With r2SCAN+rVV10, we obtain for a surface Mo atom (bonded to 10 Mo, and to Hf of the adsorbate; 0.1 Å below the adsorbate-free surface's top heavy atom) beside intact adsorbed Hf(OMe)4 on clean Mo(110) (surface concentration Γ = 0.89 nm⁻²) a shortest bond length Mo-Mo of 2.60 Å, a longest bond length Mo-Mo of 3.29 Å and a bond length Mo-Hf (to the adsorbate) of 2.78 Å.